First-principles data

According to r2SCAN+rVV10, C$_{18}$H$_{10}$N$_{4}$ in No. 15 has an energy above the convex hull of 322 meV per atom, a cohesive energy (E$_{coh}$) of 5.50 eV/atom and a calculated density of 1.40 g/cc.